At the r²SCAN level, La2GeSi2 [C2/m, No. 12] shows an electronic density of states at the Fermi level N(E_F) of 0.43 per eV per atom.
At the r²SCAN level, B2 plutonium arsenide shows an electronic density of states at the Fermi level N(E_F) of 0.76 per eV per atom.
According to r²SCAN, CrNi6Ag [P4/mmm, No. 123] has an electronic density of states at the Fermi level N(E_F) of 1.05 per eV per atom.
At the r²SCAN level, Ag5Au6Al [Cmmm, No. 65] shows an electronic density of states at the Fermi level N(E_F) of 0.28 per eV per atom.
According to r²SCAN, LaRu2SbN [Cmcm, No. 63] has an electronic density of states at the Fermi level N(E_F) of 0.34 per eV per atom.
According to r²SCAN, LaAlSi2 [Pnma, No. 62] has an electronic density of states at the Fermi level N(E_F) of 0.43 per eV per atom.
According to r²SCAN, TiV3W4 [Pmmm] has an electronic density of states at the Fermi level N(E_F) of 1.03 per eV per atom.
According to r²SCAN, V2IrPd5 [Amm2, No. 38] has an electronic density of states at the Fermi level N(E_F) of 0.72 per eV per atom.
According to r²SCAN, Mg6GaSi [Amm2, No. 38] has an electronic density of states at the Fermi level N(E_F) of 0.38 per eV per atom.
At the r²SCAN level, LaPdGe [P-6m2, No. 187] shows an electronic density of states at the Fermi level N(E_F) of 0.66 per eV per atom.
At the r2SCAN+rVV10 level, Mn3VSe8 [R-3m] shows an electronic density of states at the Fermi level N(E_F) of 0.29 per eV per atom.
At the r²SCAN level, PbMgPuO6 [P-31c, No. 163] shows an electronic density of states at the Fermi level N(E_F) of 0.22 per eV per atom.
At the r²SCAN level, La2Ag6Zn3 [P-62m, No. 189] shows an electronic density of states at the Fermi level N(E_F) of 0.57 per eV per atom.
At the r²SCAN level, La3GaGe [Pmmn] shows an electronic density of states at the Fermi level N(E_F) of 0.66 per eV per atom.
According to r²SCAN, Ti4Zn3Sn [Pmma, No. 51] has an electronic density of states at the Fermi level N(E_F) of 0.46 per eV per atom.
According to r²SCAN, Zr4PSe5 [C2/m, No. 12] has an electronic density of states at the Fermi level N(E_F) of 0.36 per eV per atom.
According to r²SCAN, Sr2NiGe3 [Fmmm, No. 69] has an electronic density of states at the Fermi level N(E_F) of 0.42 per eV per atom.
At the r²SCAN level, Co2MoGa [Fm-3m] shows an electronic density of states at the Fermi level N(E_F) of 0.67 per eV per atom.
At the r²SCAN level, Pd5Ag2Au5 [C2/m, No. 12] shows an electronic density of states at the Fermi level N(E_F) of 0.39 per eV per atom.
According to r2SCAN+rVV10, Th5GeSb4 [I4/m, No. 87] has an electronic density of states at the Fermi level N(E_F) of 0.65 per eV per atom.
At the r²SCAN level, Y2Ru2Zn2C [C2/m, No. 12] shows an electronic density of states at the Fermi level N(E_F) of 0.51 per eV per atom.
At the r²SCAN level, Y2ZrRhPt2Zn3 [Amm2, No. 38] shows an electronic density of states at the Fermi level N(E_F) of 0.61 per eV per atom.
According to r²SCAN, Fe3NiPt4 [Pmma, No. 51] has an electronic density of states at the Fermi level N(E_F) of 0.46 per eV per atom.
According to r²SCAN, HfRhIrIn [F-43m] has an electronic density of states at the Fermi level N(E_F) of 0.71 per eV per atom.
According to r²SCAN, Y2NiCu2 [C2/m, No. 12] has an electronic density of states at the Fermi level N(E_F) of 0.58 per eV per atom.
According to r²SCAN, Ta5Nb4W [P4/mmm, No. 123] has an electronic density of states at the Fermi level N(E_F) of 1.25 per eV per atom.
At the r²SCAN level, Sc2TiP3 [C2/m] shows an electronic density of states at the Fermi level N(E_F) of 0.37 per eV per atom.
At the r²SCAN level, CrRh2Pt3 [Fddd] shows an electronic density of states at the Fermi level N(E_F) of 1.15 per eV per atom.
According to r²SCAN, Zr4Ta3 [I4/mmm, No. 139] has an electronic density of states at the Fermi level N(E_F) of 1.42 per eV per atom.
According to r²SCAN, Zr4MnBi [Pnma, No. 62] has an electronic density of states at the Fermi level N(E_F) of 0.57 per eV per atom.
According to r²SCAN, In7Sn3Bi2 [P2/m, No. 10] has an electronic density of states at the Fermi level N(E_F) of 0.45 per eV per atom.
According to r²SCAN, Ga5Sn4 [I4/mmm, No. 139] has an electronic density of states at the Fermi level N(E_F) of 0.40 per eV per atom.